DFT results

With r²SCAN, we obtain for InSnI₂Br (Cm) (remark: without LO-TO splitting) a highest phonon wavenumber at q = 0 (without LO–TO splitting) of 162 cm^-1.
With optB88-vdW, we obtain for GeSSe (P3̄m1) (fixed HfSSe cell) (remark: without LO-TO splitting) a highest phonon wavenumber at q = 0 (without LO–TO splitting) of 320 cm^-1.